Simulation summary

Crystal  Space group  Theory  Remark  Result
AgCr2BiCl8  I422  DFT-PBEsol  not the ground state; doubtful  reciprocal of the direction-averaged inverse hole effective mass 3.339 m₀
Zn3MoO6  R-3  PET-OMat-S (machine-learned potential)  doubtful: the cell is unstable against strain in DFT  elastic stiffness coefficient c11 147.6 GPa; elastic stiffness coefficient c12 151.7 GPa; elastic stiffness coefficient c13 95.16 GPa; elastic stiffness coefficient c33 145.5 GPa; elastic stiffness coefficient c44 14.34 GPa